Calculated properties

We ran DFT-r2SCAN on the oxygen interstitial complexed with a vacant aluminum site in rhombohedral MoAl5 (R-3c) (vacancy on the 12c Al site, in a hole beside the vacant site) (remark: not checked against measurements) and found that its formation energy relative to that of O's most stable site (extreme Al-rich limit, where a native defect costs no energy) is 0.98 eV, its formation energy relative to that of O's most stable site (extreme Mo-rich limit, where a native defect costs no energy) is 0.43 eV and its formation energy relative to that of O's most stable site (chemical potentials midway between their two extremes) is 0.71 eV. We ran DFT-r2SCAN on a Ga atom (neighbours O at 1.87, 1.88, 1.94 and 2.08 Å; H at 1.71 Å; nearest metal Zn at 2.90 Å; 1.71 Å from the defect) at an O vacancy holding one H (charge -1; as H on metal; the missing O was bonded to 1 In and 2 Ga; nearest metals In at 1.8 Å, Ga at 1.8 Å, Ga at 2.4 Å, Zn at 2.8 Å and In at 2.9 Å) in non-crystalline In–Ga–Zn oxide with [In]:[Ga]:[Zn] = 2:3:1 (remark: not checked against measurements; a learned potential made the glass; metals trap two of the electrons, and in HSE06 such forms are almost never as stable as charge +1; without the cell's charged background, about 0.2 eV higher per unit of positive charge; with the core hole its sign may differ) and found that its initial-state Ga 1s binding-energy shift (relative to its element's mean in the defect-free film) is -0.11 eV and its initial-state Ga 1s binding-energy shift (relative to the same atom without the defect) is -0.23 eV. We ran harmonic transition-state theory on rev-vdW-DF2 on the reaction Al(dmap)(CH3)* → Al(CH3)* + dmap* on Al/Cu-terminated θ-CuAl2(101) (dmap: 1-dimethylamino-2-propoxide) (remark: this method missed its lab check on barriers) and found that its log10 of the forward rate constant in s⁻¹ (200 °C) is -0.8, its log10 of the forward rate constant in s⁻¹ (300 °C) is 1.7, its log10 of the forward rate constant in s⁻¹ (400 °C) is 3.5 and its log10 of the backward rate constant in s⁻¹ (300 °C, per site at unit coverages) is 4.8. We ran DFT-r2SCAN on a Ga atom (bonded to 4 O; 3.30 Å from the defect) at an O vacancy with one H 3.4 Å away (charge -1; as H on metal; the missing O was bonded to 1 Ga and 2 Zn; the metals nearest to the vacant site are Zn at 1.6 Å, Zn at 1.7 Å, Zn at 2.1 Å, Zn at 2.2 Å and Zn at 3.3 Å) in non-crystalline In–Ga–Zn oxide with [In]:[Ga]:[Zn] = 1:1:4 (remark: such values missed their lab check; a learned potential made the glass; it may ionize in a larger cell; metals trap two of the electrons, and in HSE06 such forms are almost never as stable as charge +1; includes a lasting rearrangement of the glass) and found that its quadrupole coupling C_Q of ⁷¹Ga is -7.5 MHz and its field-gradient asymmetry η is 0.45. We ran ωB97M-V/SMD//B3LYP-D4 on acid hydrolysis of the Si–O bond in the SiO2 cluster model Si(OSiH3)F2-OSiH3 by aqueous H3O⁺ (6 further explicit waters, etchant at 1 mol/L, associative path) (remark: this method missed its lab check; probably too high, as the hydronium must stay beside the bond) and found that its Gibbs energy of the third intermediate relative to the separated reactants (adduct, 25 °C) is 52.3 kJ/mol, its Gibbs energy of the fourth transition state relative to the separated reactants (Si-O breaks, 25 °C) is 54.1 kJ/mol and its Gibbs energy of the product complex relative to the separated reactants (25 °C) is 42.3 kJ/mol. We ran DFT-HSE06 on interstitial O near the interface of Hf0.5Zr0.5O2/SiO2 on Si(001) (0.3 Å into the amorphous Hf0.5Zr0.5O2 from interface 2, the first interface of SiO2 with Hf0.5Zr0.5O2, bonded to 1 Hf + 1 O + 1 Zr at charge 0, bonded to 1 Si + 1 Zr at charge -2) (remark: one site in one model; shallow levels aren't counted; the defect moves or rebonds away from this site) and found that its stable charge across the gap of Si is -2 e. When the reaction O-H* + Ti(NMe2)4 → O-Ti(NMe2)3* + HNMe2 (first ligand exchange) on AlN(10-10), with one OH on each top Al and one H on each top N (0.93 nm² cell) is calculated with HSE06-D3(BJ)//r2SCAN+rVV10 (remark: not checked against measurements; other bonds change too), the reaction energy (from the separated reactants to the separated products) is -1.56 eV, the reaction energy (from the separated reactants to the adsorbed products, before desorption) is -1.44 eV and the desorption energy of the gaseous product is -0.12 eV. When a surface Pd atom (bonded to 9 Pd, and to Cl of the adsorbate; 0.1 Å above the adsorbate-free surface's top heavy atom; one of 7 alike) beside the adsorbed product of the step MoCl5 → MoCl4* + Cl* on bare Pd(111) (coverage 0.95 per nm²) is calculated with r2SCAN on r2SCAN+rVV10 geometries (remark: may be in another magnetic state; the product may have lower forms), the Bader charge of Pd (ground state) is 0.08 e, the Bader charge of Pd (with the core hole, counting its charge) is 0.25 e and the range of the initial-state Pd 3d5/2 shifts over the like atoms (highest less lowest) is 0.16 eV. When the etch step *Cu + *OH + HBr(g) → *Cu-Br + H2O(g) (HBr turning OH into H2O; once the site has reacted with 1 HBr) on bare Cu2O(111) slab (1.24 nm² cell) is calculated with r2SCAN+rVV10 (remark: the saddle covers only a later part of the step; the surface is metastable, as it has a lower form), the change in the cell's outward dipole (at the transition state, from the surface before the step) is 0.23 e Å. We ran r2SCAN+rVV10 on one Kr atom in Ta2O5 in the amorphous state (at one cell's bottleneck, in a ring of 6 Ta and 6 O atoms, centred 1.66 Å from the nearest atom of the undisturbed glass, closest contact Kr to O 2.50 Å, at the transition state) (remark: a learned potential made the glass; bonds of the glass change; one of the path's saddles is unconfirmed, so the barrier may be too low) and found that its harmonic wavenumber of the guest with the glass held still (highest mode) is 240 cm-1 and its harmonic wavenumber of the guest with the glass held still (2nd highest mode) is 160 cm-1. When MgZnO2 (space group 26, Pmc2₁) with an F concentration of 6.6×10²⁰ cm⁻³ on O sites (1.56% of them) (ordered alloy, periodic array of neutral dopants, site beside 2 Mg and 2 Zn, at the undoped r2SCAN lattice, site symmetry m, no spin-orbit coupling) is calculated with DFT-r2SCAN (remark: not checked against measurements; another form is close in energy, and other methods may prefer it), the band velocity relative to the undoped band's (corrected for the array's band folding, at the Fermi surface) is 0.99, the spectral weight kept by the unfolded band (at the Fermi surface) is 98 %, the share of the band on F (at the Fermi surface) is 0.8 % and the share of the band on the replaced atom before doping (at the Fermi surface) is 1.0 %. When interstitial Ag in Dy2O3 (Ia-3) is calculated with DD-RSH-CAM (remark: a lower state may be missing; the guest may have taken a host atom's site; the carriers may be the host's own; a further charge may be stable; this method missed its lab check), the lowest stable charge is -1 e. When an In atom (bonded to 6 O at 2.14 to 2.53 Å) in amorphous InZnO_x (In/Zn = 1/1) (defect-free, quenched sample 7) is calculated with LAK on r2SCAN geometries (remark: such values missed their lab check, which had only other elements; a learned potential made the glass), the quadrupole coupling C_Q of ¹¹⁵In is 225 MHz. We ran B2GP-PLYP-D3(BJ)//ωB97X-D3(BJ) on the gas-phase dissociative ionization e⁻ + SiBr(NMe2)2 → SiBr(NMe2) + NMe2⁺ (rearranged) + 2 e⁻ (remark: not checked against measurements) and found that its thermochemical threshold energy at 0 K is 7.72 eV. When a boron-for-antimony substitution in tetragonal Al2SbAs (P-4m2) (an ordered alloy) is calculated with G0W0@r2SCAN + r2SCAN+rVV10 relaxation energies (remark: not converged with the cell's size; spin-orbit coupling matters here, and is left out; not checked against measurements), the transition level above valence band (-1/-2) is 0.67 eV. When the etch step *Ga + *AsH2 + HBr(g) → *Ga-Br + AsH3(g) (HBr turning AsH2 into AsH3; once the site has reacted with 2 HBr) on bare GaAs(110) slab (1.35 nm² cell) is calculated with HSE06-D3(BJ)//r2SCAN+rVV10 (remark: its k-points omit Γ, so the gap may be too wide), the lowest unoccupied level of the slab (after the step, with any gaseous product gone, relative to vacuum) is -4.30 eV. When a surface Sn atom (bonded to 6 O, and to Zn of the adsorbate; 2.1 Å below the adsorbate-free surface's top heavy atom) beside the adsorbed product of the step O-H* + O-ZnEt* → (O)2Zn* + C2H6 (earlier: ZnEt2 binds at O-H and loses Et as C2H6) on hydroxylated rutile SnO2(110) (OH_t 4.7 nm⁻², OH_br 4.7 nm⁻²) (coverage 0.78 per nm²) is calculated with r2SCAN+rVV10 (remark: the product may have lower forms), the shortest bond length Sn-O is 2.03 Å, the longest bond length Sn-O is 2.19 Å and the bond length Sn-Zn (to the adsorbate) is 2.73 Å. When an O atom (bonded to 2 Ga and 1 Zn; 2.98 Å from the defect) at interstitial H (charge +1; as a hydroxyl; nearest metals Ga at 2.4 Å, Zn at 2.5 Å, Ga at 3.0 Å, Ga at 3.1 Å and Ga at 3.2 Å) in amorphous GaZnO_x (Ga/Zn = 5/1) is calculated with LAK on r2SCAN geometries (remark: such values missed their lab check; a learned potential made the glass), the quadrupole coupling C_Q of ¹⁷O is 5.35 MHz. We ran DFT-r2SCAN on an arsenic-on-boron antisite complexed with a beryllium-for-boron substitution in cubic BAs (F-43m) (charge +1) (remark: such values missed their lab check, which had only other elements; one k-point can split like atoms by about 0.3 eV) and found that its initial-state B 1s binding-energy shift from the perfect crystal (mean over 2 atoms 3.8 Å from the defect's centre) is 0.17 eV, its initial-state B 1s binding-energy shift from the perfect crystal (mean over 4 atoms 4.5 Å from the defect's centre) is 0.12 eV, its initial-state B 1s binding-energy shift from the perfect crystal (mean over 4 atoms 4.6 Å from the defect's centre) is 0.59 eV and its initial-state B 1s binding-energy shift from the perfect crystal (one atom 5.1 Å from the defect's centre) is 0.07 eV. We ran rev-vdW-DF2 on Ru(chd)(CO)3 adsorbed on Al-terminated RuAl(100) precovered with 6.2 CH3 per nm² (1.61 nm² cell, chd: 1,3-cyclohexadiene) (remark: this method missed its lab check on clean surfaces) and found that its adsorption energy (negative if bound) is -0.68 eV and its change in adsorption energy from the clean surface (positive if weaker) is 0.56 eV. When a tellurium-for-arsenic substitution complexed with the hydrogen interstitial in AlAs (charge 0, atom: Al with 1 H at 1.67 Å, 3 As at 2.43 Å and 1 Te at 3.13 Å, 1.7 Å from the defect) is calculated with DFT-r2SCAN, the Bader charge of Al (ground state) is 2.04 e and the change in the Bader charge of Al (from the perfect crystal) is 0.05 e. We ran r2SCAN+rVV10 on one H2 molecule in amorphous GeO2 (at one cell's bottleneck, in a ring of 8 Ge and 8 O atoms, centred 2.21 Å from the nearest atom of the undisturbed glass, closest contact H to O 2.07 Å) (remark: not checked against measurements; a learned potential made the glass) and found that its barrier to permeation (highest point of the easiest path through the glass, relative to the free gas) is 0.21 eV, its barrier to diffusion (highest point of the easiest path through the glass, relative to the lowest site) is 0.36 eV and its zero-point correction to the barrier to permeation is 0.12 eV. When a surface Ni atom (bonded to 9 Ni, and to Ti of the adsorbate; level with the adsorbate-free surface's top heavy atom; one of 2 alike) beside the adsorbed product of the step Ti(NMe2)4 → Ti(NMe2)3* + NMe2* on Ni(111) (clean surface) (coverage 1.20 per nm²) is calculated with r2SCAN ΔSCF on r2SCAN+rVV10 geometries (remark: its lab check passed, but had no case like this; the product may have lower forms; about the mean of a spin-split line), the core-level Ni 2p3/2 binding-energy shift (relative to the substrate's own line) is -0.25 eV, the initial-state part of the Ni 2p3/2 shift (relative to the substrate's own line) is -0.40 eV and the final-state (screening) part of the Ni 2p3/2 shift (relative to the substrate's own line) is 0.15 eV. We ran rev-vdW-DF2 on SiHCl3 on Co/Si-terminated CoSi(100) with preadsorbed acac (2.6 nm⁻²) (1.56 nm² cell, acac: acetylacetonate) and found that its net Bader charge on the adsorbate is -0.01 e, its work function change on adsorption is 0.29 eV and its highest harmonic wavenumber of the adsorbate is 2271 cm-1. When an isolated Mn adatom at the A step of stepped Mg(0001) (square microfacet) is calculated with r2SCAN+rVV10 (remark: this method missed its lab check on metal adatoms; the adatom is metastable, as it's lower once it enters or rearranges the surface), the adsorption energy at the step's foot, from the free atom (negative if bound) is -2.326 eV. We ran B2GP-PLYP-D3(BJ)//ωB97X-D3(BJ) on the gas-phase dissociative electron attachment e⁻ + BMe2(NC4H8) → BMe2 + NC4H8⁻ (ligand: pyrrolidino) (remark: not checked against measurements) and found that its thermochemical threshold energy at 0 K is 4.75 eV. When monoclinic (P21/c) HfO2 with Tb on 12.5% of the cation sites and compensating vacancies on 3.12% of the O sites (stress-free, one quasi-random Hf28Tb4O62 cell) is calculated with DFT-r2SCAN (remark: not checked against measurements), the energy relative to the polar Pca21 phase is -32.9 meV per formula unit. We ran PBEsol on HSE06 geometries on a platinum-for-titanium substitution in rutile TiO2 (P42/mnm) (charge +2, spin 1, about C1 symmetry, nucleus: O with 1 Pt at 1.91 Å and 2 Ti at 2.14 to 2.16 Å, with the most spin, mean of 2 alike) and found that its isotropic ¹⁷O hyperfine coupling a is -7.93 MHz, its axial ¹⁷O hyperfine coupling b (A∥ = a + 2b) is -29.4 MHz, its quadrupole coupling eQVzz/h of ¹⁷O is 5.92 MHz and its net spin on the atom (in its Voronoi cell) is 0.382 electrons. When the Mo-decorated Σ9 (221)[1-10] symmetric tilt grain boundary in fcc Rh (substituting for Rh, 2.31 solute atoms per nm²) is calculated with DFT-r2SCAN, the shortest Mo-Rh distance is 2.62 Å, the Bader charge of the Mo solute is 1.10 e and the expansion normal to the boundary, relative to the clean one is 0.02 Å. We ran DFT-r2SCAN on a Zn atom (bonded to 5 O; to 4 O without the defect; 2.50 Å from the defect) at interstitial H (charge -1; as a hydroxyl; nearest metals Zn at 2.5 Å, In at 2.7 Å, In at 2.8 Å, In at 3.0 Å and Zn at 3.1 Å) in non-crystalline In–Ga–Zn oxide with [In]:[Ga]:[Zn] = 2:1:2 (remark: such values missed their lab check; a learned potential made the glass; metals trap two of the electrons, and in HSE06 such forms are almost never as stable as charge +1; includes a lasting rearrangement of the glass) and found that its quadrupole coupling C_Q of ⁶⁷Zn is -17.2 MHz and its field-gradient asymmetry η is 0.42. When a fluorine-for-oxygen substitution complexed with the hydrogen interstitial in zircon-type ZrSiO4 (charge +1, spin 1/2, about C1 symmetry, nucleus: F with 1 Si at 1.66 Å and 2 Zr at 2.35 to 2.54 Å, part of the defect, 2.35 Å from the atom with the most spin) is calculated with r2SCAN on HSE06 geometries (remark: this charge is never the stable one; in a test radical the isotropic part was over 25% off the all-electron value), the isotropic ¹⁹F hyperfine coupling a is 28.9 MHz and the axial ¹⁹F hyperfine coupling b (A∥ = a + 2b) is 12.7 MHz. We ran B2GP-PLYP-D3(BJ)//ωB97X-D3(BJ) on the gas-phase dissociation Se(NH2)(OtBu) → Se(NH2) + OtBu (remark: not checked against measurements) and found that its bond dissociation energy at 0 K is 2.31 eV.